DFT results

Crystal & Symmetry & System & Functional & Remark & Surface energy [J/m2] \\
\hline
Pa3N4 & I-43d & (111) surface & r2SCAN & - & 1.3 \\
Ag2InGaSe4 & I-4 & (110) surface & r²SCAN+rVV10 & perhaps lowered by a distortion & 0.7 \\
triclinic ordered Mg$_{0.5}$Cd$_{0.5}$As$_{4}$(100) surface & P-1 & - & r²SCAN+rVV10 & - & 0.6 \\
tetragonal Al$_{4}$MnN$_{5}$(312) surface & I-4 & - & r2SCAN & - & 2.1 \\
tetragonal NiMo$_{2}$B$_{2}$(301) surface & P4/mbm & ISPIN = 1 & r2SCAN & - & 3.2 \\
chalcopyrite ZnGeSb$_{2}$(102) surface & - & - & r2SCAN & - & 0.6 \\
YMnAl$_{4}$ & F$\bar{4}$3m & (211) slab & r2SCAN & - & 1.1 \\
tetragonal Mn$_{4}$NbTiSb$_{2}$(001) surface & P4/mmm & - & r2SCAN & - & 1.2 \\
trigonal B$_{13}$O$_{6}$S$_{9}$(0001) surface & P321 & - & r²SCAN+rVV10 & - & 0.1 \\
rhombohedral Au$_{3}$CuTeSe(10-11) surface & R3m & - & r²SCAN+rVV10 & perhaps lowered by a distortion & 0.3 \\
ZnGaAlAs2Se & P3m1 & (01-14) surface & r2SCAN & - & 0.7 \\
tetragonal Al$_{8}$IrRh$_{7}$(100) surface & P4/mmm & - & r2SCAN & - & 2.0 \\
LaPd5 & P6/mmm & (10-10) surface & r2SCAN & - & 1.5 \\
orthorhombic RuNi$_{2}$Mg$_{2}$Li$_{3}$O$_{8}$(101) surface & Cmm2 & - & r2SCAN & - & 1.1 \\
TiVPd2Si2 & P21/m & (210) surface & r2SCAN & - & 1.8 \\
tetragonal Mn$_{2}$CoLiS$_{4}$(001) surface & I-42m & - & r2SCAN & - & 0.7 \\